DFT results

formula, space group, case, method, remark, calculated energy band gap [eV]
Cu₂MoCl₆, No. 148, "2D sheet, layer number N = 1", HSE06+D3(BJ), doubtful, 0.7